Simulation summary

HSE06 gives EuOH in R-3m, No. 166 (-1.5% isotropic strain within the (0001) plane) a magnetization M of 2.00 μB per atom.
HSE06 gives Cr₃FeAl₄ in P4/mmm, No. 123 (remark: not the ground state) a magnetization M of 1.60 μB per atom.